Simulation summary

KCeZn4Ge4 (Cmmm) by DFT (PBE) -> ΔH_f -0.23 eV atom⁻¹
α-Sr2VO4 (I4/mmm) by HSE06 hybrid DFT -> ΔH_f -2.87 eV atom⁻¹
LiNbMoO6 (P-42_1m) by r2SCAN meta-GGA -> ΔH_f -2.48 eV atom⁻¹
HgInAlTe4 (I-4) by r2SCAN meta-GGA -> ΔH_f -0.45 eV atom⁻¹
Gd2NH3 (P-3m1) by r2SCAN meta-GGA -> ΔH_f -1.05 eV atom⁻¹
K2PtCl5 (P4/mmm) by HSEsol -> ΔH_f -1.39 eV atom⁻¹
MgPt2O4 (I4_1) by r2SCAN meta-GGA -> ΔH_f -1.24 eV atom⁻¹
CoRuO4 (Cmmm) by r2SCAN meta-GGA -> ΔH_f -1.19 eV atom⁻¹
GeSeS (Pm) by r2SCAN+D4 -> ΔH_f -0.30 eV atom⁻¹
Rb2LiAlF6 (Fm-3m) by r2SCAN0 -> ΔH_f -3.53 eV atom⁻¹
(CNCl)(CO2)2 (P3m1) by r2SCAN+D4 -> ΔH_f -0.79 eV atom⁻¹
Si3(PO4)N3 (R3m) by r2SCAN meta-GGA -> ΔH_f -1.78 eV atom⁻¹